1. monoclinic HfO2(-111) ALD starting surface with 2.3 terminal hydroxyls and 2.3 bridging hydroxyls (OH) per nm², reaction O-H* + TaCl5 → O-TaCl4* + HCl (first ligand exchange), 1.31 nm² simulation cell: RPBE//r2SCAN+rVV10 (remark: r2SCAN+rVV10 missed its lab check on barriers; other bonds change too; the path ends above the lowest product, and the step's own rise may be far lower; the saddle may be that of another motion) energetic span of the reaction path, desorption included (largest rise from any state to a later one) 1.24 eV